Q: What does ωB97M-V/C-PCM//B3LYP-D4 give for the aqueous oxidation of the Ge-Ge bond of GeH(SiH3)2-GeH3 (a cluster model of SiGe) by HO2⁻ (3 additional explicit water molecules, 1 M etchant, single-step oxidation, alternative to the lowest pathway found) (remark: this method missed its lab check; ωB97M-V's barriers for Ge and SiGe are far above those from measured etch rates)?
A: The activation free energy at 25 °C (largest rise from the reactants or any earlier minimum) is 108.9 kJ mol⁻¹.